Calculated properties

When cadmium aluminum oxide (CdAl<sub>2</sub>O<sub>4</sub>) (P2<sub>1</sub>/m) is calculated with HSE, the mean bond length between the Cd site and its 7 nearest neighbours is 2.420 Å.